Computed values

Formula  Space group  System  Functional  Result  experiment
CoNi₂Si₆  Immm  +2% [010] uniaxial strain  r2SCAN meta-GGA  lattice parameter along the a axis 3.751 Å; cell length b 5.441 Å; c 11.26 Å; ρ_calc 4.984 g cm⁻³; mean NN distance 2.305 Å; shortest Co–neighbor distance in the first coordination shell 2.298 Å  -
FeOCl  P2/c  -1% uniaxial strain along [100]  rev-vdW-DF2  lattice parameter along the a axis 3.317 Å; cell length b 7.826 Å; c 4.899 Å; ρ_calc 3.741 g cm⁻³; mean NN distance 2.056 Å; shortest Cl–neighbor distance in the first coordination shell 2.344 Å  unstrained FeOCl (Pmmn): density = 3.606 g/cm³ (single crystal, X-ray density)
LiAgCl₂  R-3m  -  DFT (PBEsol)  lattice parameter along the a axis 3.720 Å; c 18.47 Å; ρ_calc 4.179 g cm⁻³; mean NN distance 2.608 Å; shortest Ag–neighbor distance in the first coordination shell 2.718 Å; longest Ag–neighbour distance in the first coordination sphere 2.718 Å  -
GeSe  -  nanosheet, uniaxial strain ε_yy = +2%, y in-plane and ⊥ shortest lattice vector  DFT (PBEsol)  lattice parameter along the a axis 3.911 Å; cell length b 4.132 Å; mean NN distance 2.508 Å; thickness d from the bottommost to the topmost atom 2.627 Å; shortest Se–neighbor distance in the first coordination shell 2.508 Å; longest Se–neighbour distance in the first coordination sphere 2.653 Å  -
V₃CrO₄F₄  Ama2  -  PBE+U  lattice parameter along the a axis 12.42 Å; cell length b 6.677 Å; c 6.654 Å  -
ordered SnS₁.₇₅Se₀.₂₅  R3m  -  DFT (PBEsol)  lattice parameter along the a axis 7.385 Å; c 17.88 Å; ρ_calc 4.590 g cm⁻³; mean NN distance 2.580 Å  -
FeCoB2  Pmn21  -  DFT (PBE)  lattice parameter along the a axis 2.991 Å; cell length b 5.317 Å; c 3.959 Å; ρ_calc 7.196 g cm⁻³; mean NN distance 1.960 Å; shortest B–neighbor distance in the first coordination shell 1.810 Å  -
NbSnS₂Se₂  P2/m  (100) in-plane biaxial strain of -0.8%  PBE+D3(BJ)  lattice parameter along the a axis 5.816 Å; cell length b 3.552 Å; c 6.482 Å; ρ_calc 5.377 g cm⁻³; mean NN distance 2.532 Å; shortest Sn–neighbor distance in the first coordination shell 2.601 Å  -
MoV₃O₈  Cm  P = 3 GPa  r2SCAN meta-GGA  lattice parameter along the a axis 12.28 Å; cell length b 3.686 Å; c 6.365 Å; ρ_calc 4.637 g cm⁻³; mean NN distance 1.804 Å; shortest Mo–neighbor distance in the first coordination shell 1.915 Å  -
Ta3MnAl2B  Fd-3m  -  DFT (PBE)  lattice parameter along the a axis 11.76 Å  -
Au₂CuSn₃  P6₃/mcm  (0001) in-plane biaxial strain of +1%  DFT (PBEsol)  lattice parameter along the a axis 7.439 Å; c 5.361 Å; ρ_calc 10.52 g cm⁻³; mean NN distance 2.688 Å; shortest Cu–neighbor distance in the first coordination shell 2.681 Å; longest Cu–neighbour distance in the first coordination sphere 2.695 Å  -
CuO  P4₂/mmc  (001) in-plane biaxial strain of +1.5%  DFT (PBE)  lattice parameter along the a axis 2.997 Å; c 5.107 Å; ρ_calc 5.760 g cm⁻³; mean NN distance 1.969 Å; shortest Cu–neighbor distance in the first coordination shell 1.969 Å; longest Cu–neighbour distance in the first coordination sphere 1.969 Å  unstrained CuO (monoclinic, C2/c): density = 6.4 g/cm³ (298 K)
LaLuO₃  P3m1  +2% [0001] uniaxial strain  DFT (PBEsol)  lattice parameter along the a axis 3.731 Å; c 5.990 Å; ρ_calc 8.323 g cm⁻³; mean NN distance 2.277 Å; shortest Lu–neighbor distance in the first coordination shell 2.162 Å; longest Lu–neighbour distance in the first coordination sphere 2.187 Å  -
CuInO₃  R3m  -  DFT (PBEsol)  lattice parameter along the a axis 3.401 Å; c 16.94 Å; ρ_calc 6.648 g cm⁻³; mean NN distance 1.934 Å  -
TlInGeCl₃I₃  R3m  (0001) in-plane biaxial strain of -3%  rev-vdW-DF2  lattice parameter along the a axis 7.367 Å; c 17.74 Å; ρ_calc 5.250 g cm⁻³; mean NN distance 2.722 Å; shortest Ge–neighbor distance in the first coordination shell 2.334 Å; longest Ge–neighbour distance in the first coordination sphere 2.334 Å  -
Mn₂S₃O₈  C2/c  -  PBE+U  lattice parameter along the a axis 13.56 Å; cell length b 5.450 Å; c 12.04 Å; conventional unit-cell parameter β 102.9 deg  -
GeSiCSn  Pmm2  P = 8 GPa  r2SCAN meta-GGA  lattice parameter along the a axis 3.178 Å; cell length b 3.883 Å; c 5.429 Å; ρ_calc 5.736 g cm⁻³; mean NN distance 2.073 Å; shortest C–neighbor distance in the first coordination shell 1.874 Å  -
MoSTe  P3m1  (0001) in-plane biaxial strain of +2%  rVV10  lattice parameter along the a axis 3.469 Å; c 26.38 Å; ρ_calc 6.176 g cm⁻³; mean NN distance 2.598 Å; shortest Mo–neighbor distance in the first coordination shell 2.475 Å; longest Mo–neighbour distance in the first coordination sphere 2.763 Å  -
Bi₂Te₂Se  R-3m  (0001) in-plane biaxial strain of -3%  PBE+D3(BJ)  lattice parameter along the a axis 4.169 Å; c 30.74 Å; ρ_calc 8.097 g cm⁻³; mean NN distance 3.034 Å; shortest Se–neighbor distance in the first coordination shell 3.060 Å; longest Se–neighbour distance in the first coordination sphere 3.060 Å  unstrained Bi2Te2Se (kawazulite, R-3m): density = 7.5 g/cm³; unstrained Bi2Te2Se (tetradymite type, R-3m): a = 4.298 Å
ordered Ga₀.₆Al₀.₄Sb  R3m  +1.5% [1-100] uniaxial strain  DFT (PBEsol)  lattice parameter along the a axis 4.383 Å; c 52.96 Å; ρ_calc 4.977 g cm⁻³; mean NN distance 2.655 Å; shortest Sb–neighbor distance in the first coordination shell 2.645 Å; longest Sb–neighbour distance in the first coordination sphere 2.675 Å  -
MoVS3Te  P3m1  -1.2% biaxial strain in the (0001) plane  PBE+D3(BJ)  lattice parameter along the a axis 3.201 Å; c 12.11 Å; ρ_calc 5.729 g cm⁻³; mean NN distance 2.422 Å; shortest Te–neighbor distance in the first coordination shell 2.705 Å; longest Te–neighbour distance in the first coordination sphere 2.705 Å  -
Ge2Si3C5  P3m1  -3% biaxial strain in the (0001) plane  DFT (PBE)  lattice parameter along the a axis 3.064 Å; c 13.03 Å; ρ_calc 4.542 g cm⁻³; mean NN distance 1.889 Å; shortest Ge–neighbor distance in the first coordination shell 1.912 Å; longest Ge–neighbour distance in the first coordination sphere 2.000 Å  -
TiSiO4  F-43m  at 2 GPa  DFT (PBEsol)  lattice parameter along the a axis 7.864 Å; ρ_calc 1.911 g cm⁻³; mean NN distance 1.646 Å; shortest Ti–neighbor distance in the first coordination shell 1.787 Å; longest Ti–neighbour distance in the first coordination sphere 1.787 Å; volumetric change -1.653 %  -
MnHg₂O₃  Pmmn  -  PBE+U  lattice parameter along the a axis 5.571 Å; cell length b 10.23 Å; c 3.278 Å  -